Simulation summary

PBEsol+DMFT at 600 K with a fixed double counting, paramagnetic run on CuCo3Se4 (I-42m), double counting: fixed, kelvin: 600 finished: gap in the paramagnetic DMFT spectral function = 0.0 eV, effective mass enhancement from dynamical mean-field theory = 2.9, linear specific-heat coefficient γ (DMFT, per f.u.) = 67.8 mJ/(mol K²), maximum single-axis long-lived local moment of the paramagnetic phase from DMFT = 1.3 μB, maximum DMFT instantaneous local moment √⟨m_z²⟩ = 1.89 μB
r2SCAN run on Sr2ReTcO6 (I4/m) finished: mass density = 7.42 g/cm³, energy above the lowest-energy combination of other phases = 26 meV atom⁻¹, cohesive energy per atom = 5.82 eV per atom
HSE06 run on rubidium mercury fluoride Rb₂HgF₄ (#139) finished: calculated VBM–CBM gap = 3.61 eV
r2SCANh run on manganese oxide MnO₂ (#227) finished: magnetic moment = 0.00 Bohr magnetons per atom
r2SCAN run on Na10Hg2O7 (C2) finished: mass density = 4.26 g/cm³, energy above the lowest-energy combination of other phases = 90 meV atom⁻¹, cohesive energy per atom = 2.85 eV per atom
HSE06 run on NaOCN (#160) finished: calculated VBM–CBM gap = 5.98 eV
r2SCAN+rVV10 run on K3MnO3I (P63/m) finished: magnetic moment = 0.00 Bohr magnetons per atom
r2SCAN+rVV10 run on Lu₂TeI₂ (#166) finished: volume per atom = 31.5 Å³ per atom
HSE06 run on HoOCl (R-3m) (remark: 4f levels left out) finished: calculated VBM–CBM gap = 5.86 eV
r2SCAN+U run on AgFeOF₂ (#51) finished: calculated smallest valence-to-conduction band separation at the same k-point = 1.75 eV
r2SCAN0 run on RbB₂F₇ (#5) finished: calculated VBM–CBM gap = 11.33 eV
optB86b-vdW run on cesium chloride Cs₃Cl₂ (#166) finished: mass density = 2.95 g/cm³, energy above the lowest-energy combination of other phases = 53 meV atom⁻¹, total density of states (TDOS) at EF = 0.25 per eV per atom
r2SCAN run on sodium scandium selenide NaScSe₂ (#164) finished: volume per atom = 23.2 Å³ per atom
r2SCAN+D4 run on ordered GeTe₀.₂₅Se₀.₇₅ (#156) finished: enthalpy of formation = -0.18 eV per atom
r2SCAN run on scandium platinum silicide ScPtSi (#62) finished: modulus of rigidity (G) = 67 GPa, elastic modulus (E) = 177 GPa
HSE06 run on silver aluminum sulfide AgAl₅S₈ (#216) finished: calculated smallest valence-to-conduction band separation at the same k-point = 2.40 eV
r2SCAN run on Cs₃Au₄Ga intermetallic (#59) finished: enthalpy of formation = -0.27 eV per atom
r2SCAN+rVV10 run on BaIn2Sb2 (P63/mmc) finished: enthalpy of formation = -0.66 eV per atom
r2SCAN+U run on lithium cobalt chromium oxide Li₄Co₃CrO₈ (#166) finished: magnetic moment = 0.00 Bohr magnetons per atom
r2SCAN run on lithium manganese arsenide LiMnAs (#131) finished: enthalpy of formation = -0.65 eV per atom
r2SCAN+U run on potassium sodium chromium fluoride KNa₂CrF₆ (#99) finished: calculated smallest valence-to-conduction band separation at the same k-point = 2.47 eV
r2SCAN+U (on a learned potential's structures, which DFT didn't relax again where its forces were small, with any size correction from that potential's own relaxations) run on tavorite-type LiV(PO₄)F, ion: Li, by: vacancy, directions: 1 finished: Li vacancy migration barrier along the lowest-energy path = 0.43 eV
r2SCAN+U run on iron vanadium oxide Fe₄V₃O₁₃ (#160) finished: enthalpy of formation = -1.89 eV per atom
r2SCAN run on gadolinium bismuth vanadium oxide GdBiV₂O₈ (#82) finished: volume per atom = 12.4 Å³ per atom